optB88-vdW gives SnPtS4 in Imma an atomic volume of 22.5 A^3/atom.

DFT (LDA) gives Mo4S2Te3Se3 in Pm an atomic volume of 20.7 A^3/atom.

HSE06+D3 gives C6H3Cl3 in C2/c (pressure: 4 GPa) an atomic volume of 12.1 A^3/atom.

r2SCAN+D3(BJ) gives Nb2WMoO8 in Cmmm an atomic volume of 11.5 A^3/atom.